Calculated properties

compound, case, theory, remark, "ΔE_B(O 1s, initial state) with respect to the pristine-film O average [eV]", defect-induced initial-state shift in the O 1s binding energy of the same atom [eV]
amorphous InGaZnO4 of low density (4.75 g/cm³), "O atom (bonded to 1 In, 1 Ga and 1 Zn; 3.20 Å from the defect) at interstitial H (charge -1; as H on metal; nearest metals In at 1.9 Å, In at 1.9 Å, Ga at 3.2 Å, Ga at 3.2 Å and Zn at 3.3 Å)", r2SCAN, "not checked against measurements; a learned potential made the glass; usually not the lowest form at this charge; includes a lasting rearrangement of the glass; without the cell's charged background, about 0.2 eV higher per unit of positive charge; with the core hole its sign may differ", -0.22, -0.20